formula & symmetry & case & functional & result \\
\hline
filled β-Mn-type Pd$_2$Mo$_3$N & - & - & HSE & D(E) averaged from about 0.4 eV below to about 0.4 eV above E$_F$ 0.384 states/eV per atom \\
TiTaCr4 & F-43m & - & GGA-PBEsol & D(E) averaged from about 0.4 eV below to about 0.4 eV above E$_F$ 0.774 states/eV per atom \\
Cd3Zn2Te5 & Cm & (010) surface, 8.9 Å film & GGA-PBEsol & conduction band minimum below the vacuum level 3.69 eV \\
Pb$_2$Cd$_2$P$_3$Sb & #5 & - & r²SCAN & formation enthalpy 0.03 eV per atom \\